As$_{2}$Se$_{3}$ in the amorphous state, reaction As-As + HCl → As-Cl + H-As of one molecule with one As-As bond, at one 2.55 Å bond picked for a low transition state, with the attacked As bonded to 2 Se and 1 As, and the leaving As to 1 Se and 2 As at angles of 85° and 101° to the bond, with the molecule beside it, before it reacts
functional: r2SCAN+rVV10
remark: a learned potential made the glass
interatomic distance between the attacked and leaving arsenic atoms: 2.51 angstrom
r(As_attacked–Cl_molecule): 3.44 angstrom
distance d(Cl–H) between the molecule's Cl and the H being transferred: 1.34 angstrom
distance between the leaving As and the transferred H: 3.74 angstrom